First-principles data

At the DFT-HSE06 level, ScSn2TaO6 (No. 225) shows an electron band mass of 0.26 m₀. According to TASK, EuFCl (P4/nmm) (+2% uniaxial strain along [001], other dimensions held) has a largest on-site spin moment of 6.621 Bohr magnetons. According to HSE06@PBE, GaAl5As6 (No. 25) (biaxially strained by +1.2% in the (001) plane) has a calculated minimum direct band gap of 1.926 eV. According to DFT-r2SCAN, TaMo3Ru10Co2 (No. 139) (at 5 GPa) has an atomic volume of 13.5 Å^3/atom. At the MACE-MPA-0 (machine-learned potential) level, Sr2CPNIBr (No. 6) shows an atomic volume of 29.1 Å^3/atom. According to r²SCAN+D3(BJ), MgHg2ZnO4 (No. 25) (at the lattice parameters of MgCd2ZnO4) has an average distance from each atom to its closest neighbor of 2.133 angstrom and a mean bond length between the Hg site and its 5 nearest neighbours of 2.195 angstrom. At the MACE-MPA-0 (machine-learned potential) level, CsCl-type AgLi (No. 221) (at the lattice parameters of AgZn) (remark: without LO-TO splitting) shows a highest-frequency Γ mode without LO–TO splitting of 298 cm^-1. At the GW (G0W0@HSE06) level, C8H6F3NO (No. 2) (at 4.5 GPa) shows a calculated VBM–CBM gap of 5.67 eV. At the BEEF-vdW level, CdSiSbAs (No. 24) shows an atomic volume of 28.5 Å^3/atom. According to BLYP, Fe3CoPtNi7 (No. 47) (remark: doubtful: it includes the strain energy of another functional's geometry) has a formation energy of -0.08 eV per atom. At the rev-vdW-DF2 level, Ag2RuBr6 (No. 148) shows a formation energy of -0.52 eV per atom. According to DFT-PBEsol, In4Al2P3As3 (No. 156) has a bulk modulus B0 of 66 GPa.